elementary step *EtCp → *cyclo[C(CHCH₃)CHCHCHCH] + *H over Ru(0001) / r2SCAN+rVV10//rev-vdW-DF2 (remark: the same calculation in rev-vdW-DF2 missed its lab check) / activation energy from the adsorbed reactant: 0.17 eV
titanium-doped tetragonal-phase ZrO₂ (P42/nmc), doping level 6.25% of cation sites, film constrained in plane to the (111) net of the polar phase, biaxially strained by 0%, own lowest-energy orientation, alloy modeled by one Zr₃₀Ti₂O₆₄ SQS / r2SCAN+rVV10 / mass density ρ: 5.950 g/cm^3 / effective polar phonon frequency ω_eff: 208 cm⁻¹
amorphous mixed oxide of indium, gallium and zinc in the atomic proportions 1:2:1, In atom (neighbours O at 2.10, 2.21, 2.28 and 2.46 Å; nearest metal Ga at 2.87 Å; 2.55 Å from the defect) with the most spin in its sphere at an O vacancy holding one H (charge 0; as H on metal; the missing O was bonded to 1 In and 2 Ga; nearest metals Ga at 1.9 Å, In at 2.6 Å, Ga at 2.7 Å, In at 3.0 Å and In at 3.6 Å) / LAK on r2SCAN geometries (remark: not checked against measurements; a learned potential made the glass; the isotropic part lacks core polarization; this form is never the stable one in HSE06) / isotropic hyperfine parameter a for In-115: 7766 MHz / principal hyperfine parameter A_ii of ¹¹⁵In (smallest in magnitude): 7665 MHz / principal hyperfine parameter A_ii of ¹¹⁵In (second largest in magnitude): 7679 MHz / ¹¹⁵In hyperfine coupling tensor principal component (largest in magnitude): 7953 MHz
gas-phase dissociation MeNHNH2 → CH3NHNH + H, parent molecule: methylhydrazine / PBE0-D3(BJ)//ωB97X-D3(BJ) (remark: not checked against measurements) / bond cleavage energy at 0 K: 3.24 eV
dissociative ionization of gaseous FeCl(CO)₃ by electron impact to give FeCl(CO)₂ + CO⁺ + 2 e⁻ / ωB97M-V//ωB97X-D3(BJ) (remark: not checked against measurements; a ground state's spin is unsure) / 0 K thermochemical limit for the reaction: 14.72 eV
perovskite SrTiO₃:La,Ga (4 La_Sr + 4 Ga_Ti per 8 f.u.), single stress-free SQS, space group P1, pseudocubic axes a ≤ b ≤ c, single-domain response at 0 K and constant strain / LDA (remark: the same calculation in r2SCAN+rVV10 missed its lab check; the cell is polar, so this may be a frozen ferroelectric's response; omits the quantum motion that keeps real SrTiO3 non-polar) / min. principal dielectric constant (static): 42.4 / second-largest principal static dielectric constant: 52.7 / largest principal static dielectric constant: 60.2
OH-terminated amorphous Al₂O₃ (7.2 OH nm⁻²), reaction O-H* + MoCp2H2 → O-MoH2(C5H5)* + CpH (MoCp2H2 = bis(cyclopentadienyl)dihydridomolybdenum), slab cell with a surface area of 1.11 nm² / ωB97M-V//r2SCAN+rVV10 (remark: r2SCAN+rVV10 missed its lab check on barriers; one patch of a glass that a learned potential made; the slab has a lower form) / E_a from the adsorbed state: 2.16 eV / TS energy relative to separated reactants: 0.93 eV
zinc sulfide (ZnS) (space group F4̄3m, #216) / r2SCAN / Bader charge of Zn (on the site beside 4 S): 0.94 e / Bader charge of S (on the site beside 4 Zn): -0.94 e
bare Cu(111) slab, reaction Ta(NMe2)5 → C10H29N5Ta* + H* (by C-H scission; Ta(NMe2)5 = pentakis(dimethylamido)tantalum) at a full inhibitor layer of acetylacetone (enol) (bound by Hacac → C5H7O2* + ½ H2; 2.7 per nm²), supercell area 1.48 nm², p_gas = 10 Pa / transition-state theory on rev-vdW-DF2//r2SCAN+rVV10 (remark: not checked against measurements; a product has no bond to the surface, and might desorb; an unconfirmed saddle; assumes that the H is carried off; the inhibitors move aside, over an unknown barrier; with estimated vibrations) / lg(r_net / s⁻¹) per site, competing pathways excluded, T = 150 °C: -12.3 / lg(r_net / s⁻¹) per site, competing pathways excluded, T = 250 °C: -10.3 / lg(r_net / s⁻¹) per site, competing pathways excluded, T = 350 °C: -8.9
wurtzite AlN alloyed with Zn and Si at 16.7% and 16.7% of the cation sites, respectively, film orientation (0001), +2% biaxial strain, Al₃₂Zn₈Si₈N₄₈ simulation cell, one quasi-random structure / r2SCAN (remark: the same calculation in r2SCAN+rVV10 missed its lab check) / kt²: 6.9 %
alpha-gallium nitride, tungsten interstitial defect, total magnetic moment 1 μB for q = +3 and 2 μB for q = +2, metastable configuration at q = +2 / HSE06 / ΔQ (+3/+2): 3.86 amu^½ Å / largest single-atom relaxation between charge states +3 and +2: 0.23 Å
(001)-oriented polar orthorhombic Hf₀.₅Zr₀.₅O₂ (space group Pca2_1) between short-circuited (110)-oriented molybdenum electrodes, 8 cation planes thick, ordered alloy, bcc Mo strained to fit the film, single domain, polarization counted from cubic fluorite, with Si in place of all the outermost cations at its top interface, polarized toward the top interface / HSE06 band edges on the r2SCAN+rVV10 line-up (remark: this method missed its lab check; an interface reacted) / electron barrier height for polarization directed away from the interface: 1.95 eV / Φ_n (P pointing toward the interface): 1.28 eV / hole Schottky barrier height with polarization pointing away from the interface: 3.80 eV / p-type SBH (polarization into the interface): 4.47 eV
gas-phase dissociative ionization e⁻ + TiCpH → TiCp + H⁺ + 2 e⁻ / CCSD(T)//ωB97X-D3(BJ) (remark: not checked against measurements; a ground state's spin is unsure) / 0 K thermochemical limit for the reaction: 16.80 eV
gaseous Co(MeCp)(CO), name: carbonyl(methylcyclopentadienyl)cobalt / ωB97X-D3(BJ) / center-to-ligand d_min(Co–C): 1.800 Å / longest center-to-ligand Co–C distance: 2.217 Å / C-Co-MeCp angle: 135 degrees
reaction GeCl(OH)(g) + e⁻ → Ge(OH)⁺(g) + Cl⁻(g) + e⁻ / CCSD(T)//ωB97X-D3(BJ) (remark: not checked against measurements) / 0 K thermochemical limit for the reaction: 7.60 eV
amorphous InGaZnO₄ with a low mass density of 5.24 g cm⁻³, Ga atom (neighbours O at 1.83, 1.83 and 1.88 Å; H at 1.59 Å; nearest metal Zn at 3.06 Å; 1.59 Å from the defect) at an O vacancy holding two H (charge 0; as two H on metals; the missing O was bonded to 2 Ga and 2 Zn; nearest metals Ga at 1.8 Å, Zn at 2.1 Å, Ga at 2.7 Å, Zn at 2.7 Å and Zn at 3.6 Å) / LAK on r2SCAN geometries (remark: such values missed their lab check; a learned potential made the glass; includes a lasting rearrangement of the glass) / ⁷¹Ga C_Q: 17.2 MHz / η (EFG): 0.79